{"compound": "NaLaPt₂O₆ (sodium lanthanum platinum oxide)", "space_group": "Pmn2₁", "system": "wavelength: 193", "method": "DFT-HSE06", "refractive index at 193 nm on HSE06's bands": 1.69, "birefringence at 193 nm on HSE06's bands": 0.165}
{"compound": "ZnAu2O2", "space_group": "I4/mmm", "method": "DFT-r2SCAN", "density [g/cm³]": 8.00, "cohesive energy [eV/atom]": 3.32}
{"compound": "CaAuAl intermetallic", "space_group": "Pnma", "method": "DFT-r2SCAN", "formation energy [eV/atom]": -0.8}
{"compound": "Ca₂ZnAs₂ (calcium zinc arsenide)", "space_group": "Cmc2₁", "method": "DFT-HSE06", "volume [Å³/atom]": 24}
{"compound": "CaPt2Be2", "space_group": "I4/mmm", "method": "DFT (LDA)", "magnetic moment [μB/atom]": 0.0}
{"compound": "ordered RbNaSnSbBr₀.₅Cl₀.₅(10-14) slab", "space_group": "P-3m1", "method": "r2SCAN+rVV10", "ionization potential [eV]": 3.6}
{"compound": "ordered GaSb₀.₅P₀.₅", "space_group": "I-42d", "system": "temperature: 600, bands: hse06, carriers: electrons, doping: 19", "method": "r2SCAN's bands fitted to HSE06's (with spin-orbit coupling)", "band gap of the bands used, in HSE06 with spin-orbit coupling [eV]": 1.54}
{"compound": "HgAsP", "space_group": "P4₃22", "method": "r2SCAN+rVV10", "volume [Å³/atom]": 23}
{"compound": "MgIn₂SnAs₄ (magnesium indium tin arsenide)", "space_group": "I-42m", "method": "Boltzmann equation in r2SCAN+rVV10", "share of the lattice thermal conductivity that is tunnelling between modes at 300 K by the Boltzmann equation in r2SCAN [%]": 0.67, "ratio of the best direction's lattice thermal conductivity to the worst's at 300 K by the Boltzmann equation in r2SCAN": 1.01, "lattice thermal conductivity in its worst direction at 300 K by the Boltzmann equation in r2SCAN [W/(m K)]": 12.52, "mean width of the phonons, as a share of their frequency, at 300 K by the Boltzmann equation in r2SCAN [%]": 0.86, "mean lattice thermal conductivity in r2SCAN with dispersion forces at 300 K [W/(m K)]": 12.6}
{"compound": "Ag2MnO3", "space_group": "P41212", "method": "r2SCAN+U", "shear modulus [GPa]": 20, "Young's modulus [GPa]": 57}
{"compound": "CaMg₅Ta₂O₂N₆", "space_group": "P1", "method": "TASK", "theoretical band gap [eV]": 2.2}
{"compound": "W₅Mo intermetallic", "space_group": "Cmmm", "system": "(010)-oriented surface", "method": "r2SCAN+rVV10", "surface energy [J/m2]": 3.8}
{"compound": "HfZr₅C₆ (hafnium zirconium carbide)", "space_group": "C2/m", "method": "DFT-r2SCAN", "shear modulus [GPa]": 175, "Young's modulus [GPa]": 420}
{"compound": "Cr₂Co₂Rh₂Ga₇ intermetallic", "space_group": "R-3m", "method": "DFT-r2SCAN", "largest atomic moment [μB]": 2.98, "magnetisation [T]": 0.00, "size of the spin polarisation at Fermi level [%]": 0.00, "lead of parallel spins over the best other order [meV per magnetic atom]": -11}
{"compound": "zinc-blende CdS", "space_group": "F-43m", "method": "Meep, on r2SCAN with the gap of HSE06", "wire-grid extinction ratio at 193 nm [dB]": 37.2, "wire-grid transmittance at 193 nm [%]": 19}
{"compound": "lithium superoxide (LiO₂)", "space_group": "Cccm", "method": "DFT-r2SCAN", "remark": "without LO-TO splitting", "highest zone-center phonon [cm-1]": 1254}
{"compound": "LiGaWMo₂O₈", "space_group": "Cmc2₁", "method": "DFT-HSE06", "theoretical band gap [eV]": 3.0}
{"compound": "CaY2Se3", "space_group": "P-3m1", "method": "DFT-r2SCAN", "spread of the superconducting gap over the Fermi surface in r2SCAN, with any correction for spin-orbit coupling [%]": 76, "London penetration depth without defects in r2SCAN, with any correction for spin-orbit coupling [nm]": 78, "coherence length without defects in r2SCAN, with any correction for spin-orbit coupling [nm]": 544, "product of λ and the phonons' mean square energy in r2SCAN, with any correction for spin-orbit coupling [meV²]": 105, "logarithmic mean energy of the phonons that couple [meV]": 12.4}
{"compound": "LiCu5Ta2Te8", "space_group": "P-4m2", "method": "r2SCANh", "density [g/cm³]": 6.33, "energy above competing phases [meV/atom]": 57}
{"compound": "BaBi₂ intermetallic", "space_group": "P2₁/c", "system": "no spin", "method": "r2SCAN+rVV10", "density [g/cm³]": 7.63, "cohesive energy [eV/atom]": 3.13}
{"compound": "Rb₂KBa₂W₂O₈(AsO₄)", "space_group": "P-1", "method": "r2SCAN0", "theoretical least direct gap [eV]": 6.51}
{"compound": "KHg2AlTe4", "space_group": "C2221", "system": "(100) surface", "method": "DFT-r2SCAN", "surface energy [J/m2]": 0.2}
{"compound": "Zr₂Rh₆B (zirconium rhodium boride)", "space_group": "Fm-3m", "method": "DFT-r2SCAN", "shear modulus [GPa]": 109, "Young's modulus [GPa]": 284}
{"compound": "Li₂AuSn intermetallic", "space_group": "F-43m", "system": "spin-orbit: if heavy", "method": "the Boltzmann equation for a metal (r2SCAN, scaled by Ziman's formula, with PBEsol's spin-orbit correction)", "phonon-limited resistivity at 77 K by Ziman's formula in r2SCAN, with any correction for spin-orbit coupling [μΩ cm]": 2.10}